triclinic LaTiO₂N (lanthanum titanium oxynitride) (P1) by r2SCAN shifted to the HSE06 gap → long-wavelength refractive index 2.66, electronic dielectric constant 7.07, n at 589 nm 3.08, optical anisotropy Δn in the long-wavelength limit 0.159, birefringence Δn at 589 nm 0.378, direct-transition absorption onset at α = 1 × 10⁴ cm⁻¹ 2.07 eV
tetragonal Rb₂VCl₄ (I4/mmm) by r2SCAN+U+rVV10 shifted to the HSE06 gap → long-wavelength refractive index 1.67, electronic dielectric constant 2.79, n at 589 nm 1.69, optical anisotropy Δn in the long-wavelength limit 0.000, birefringence Δn at 589 nm 0.001, Abbe number (νd) 45
GdCrON (Pca21) by r2SCAN shifted to the HSE06 gap → long-wavelength refractive index 3.05, electronic dielectric constant 9.29, n at 589 nm 4.34, optical anisotropy Δn in the long-wavelength limit 0.392, birefringence Δn at 589 nm 1.116, direct-transition absorption onset at α = 1 × 10⁴ cm⁻¹ 1.79 eV
Tl3Dy3HfS8 (R-3m) by r2SCAN+rVV10 shifted to the HSE06 gap → long-wavelength refractive index 2.55, electronic dielectric constant 6.48, n at 589 nm 2.75, optical anisotropy Δn in the long-wavelength limit 0.060, birefringence Δn at 589 nm 0.084, direct-transition absorption onset at α = 1 × 10⁴ cm⁻¹ 2.75 eV
orthorhombic K₂PbSnO₄ (Pmn2₁) by r2SCAN shifted to the HSE06 gap → long-wavelength refractive index 1.88, electronic dielectric constant 3.52, n at 589 nm 1.95, optical anisotropy Δn in the long-wavelength limit 0.117, birefringence Δn at 589 nm 0.162, Abbe number (νd) 15
monoclinic LiBrO₃ (P2₁) by r2SCAN+rVV10 shifted to the HSE06 gap → long-wavelength refractive index 1.69, electronic dielectric constant 2.87, n at 589 nm 1.72, optical anisotropy Δn in the long-wavelength limit 0.235, birefringence Δn at 589 nm 0.251, Abbe number (νd) 40
tetragonal CoFeCrO₄ (P4₁) by r2SCAN+U shifted to the HSE06 gap → long-wavelength refractive index 2.25, electronic dielectric constant 5.06, n at 589 nm 2.38, optical anisotropy Δn in the long-wavelength limit 0.002, birefringence Δn at 589 nm 0.004, Abbe number (νd) 11
trigonal CsMgSbCl₆ (P312) by r2SCAN+rVV10 shifted to the HSE06 gap → long-wavelength refractive index 1.80, electronic dielectric constant 3.24, n at 589 nm 1.86, optical anisotropy Δn in the long-wavelength limit 0.028, birefringence Δn at 589 nm 0.031, Abbe number (νd) 18
trigonal Ba₃NiSb₂O₉ (P-3m1) by r2SCAN+U shifted to the HSE06 gap → long-wavelength refractive index 2.05, electronic dielectric constant 4.21, n at 589 nm 2.13, optical anisotropy Δn in the long-wavelength limit 0.020, birefringence Δn at 589 nm 0.027, direct-transition absorption onset at α = 1 × 10⁴ cm⁻¹ 2.64 eV
monoclinic KAlTe₂ (C2/c) by r2SCAN+rVV10 shifted to the HSE06 gap → long-wavelength refractive index 2.30, electronic dielectric constant 5.30, n at 589 nm 2.45, optical anisotropy Δn in the long-wavelength limit 0.038, birefringence Δn at 589 nm 0.061, Abbe number (νd) 11
trigonal ZnS (zinc(II) sulfide) (P3m1) by r2SCAN shifted to the HSE06 gap → long-wavelength refractive index 2.28, electronic dielectric constant 5.21, n at 589 nm 2.37, optical anisotropy Δn in the long-wavelength limit 0.004, birefringence Δn at 589 nm 0.005, Abbe number (νd) 20; vs lab value: ZnS (cubic, F-43m): electronic permittivity = 5.13; ZnS (sphalerite, F-43m): refractive index = 2.37 (at 589 nm, mineral); ZnS (wurtzite, P63mc): size of the birefringence = 0.004 (single crystal, at 1400 nm)
monoclinic NaZnO (C2/m) by r2SCAN shifted to the HSE06 gap → long-wavelength refractive index 2.00, electronic dielectric constant 3.99, n at 589 nm 2.00, optical anisotropy Δn in the long-wavelength limit 0.188, birefringence Δn at 589 nm 0.453, direct-transition absorption onset at α = 1 × 10⁴ cm⁻¹ 1.59 eV
triclinic CsLiPb₂Cl₆ (P1) by r2SCAN shifted to the HSE06 gap + spin-orbit coupling → long-wavelength refractive index 1.95, electronic dielectric constant 3.79, n at 589 nm 2.04, optical anisotropy Δn in the long-wavelength limit 0.108, birefringence Δn at 589 nm 0.150, Abbe number (νd) 11
orthorhombic Ca₄Mn₃O₁₀ (Pbca) by r2SCAN+U shifted to the HSE06 gap → long-wavelength refractive index 2.41, electronic dielectric constant 5.80, n at 589 nm 2.63, optical anisotropy Δn in the long-wavelength limit 0.028, birefringence Δn at 589 nm 0.089, direct-transition absorption onset at α = 1 × 10⁴ cm⁻¹ 2.72 eV
tetragonal Rb₂Li₂TeSe (P4mm) by r2SCAN+rVV10 shifted to the HSE06 gap → long-wavelength refractive index 2.05, electronic dielectric constant 4.19, n at 589 nm 2.15, optical anisotropy Δn in the long-wavelength limit 0.005, birefringence Δn at 589 nm 0.007, Abbe number (νd) 13
K2AgBi (Cmcm) by r2SCAN shifted to the HSE06 gap + spin-orbit coupling → long-wavelength refractive index 2.91, electronic dielectric constant 8.49, n at 589 nm 3.73, optical anisotropy Δn in the long-wavelength limit 0.647, birefringence Δn at 589 nm 1.555, direct-transition absorption onset at α = 1 × 10⁴ cm⁻¹ 1.48 eV